DFT results

1. cadmium chromium selenide in I4_1/amd, tetragonal: PBEsol largest single-site spin moment (m_max) 2.951 μB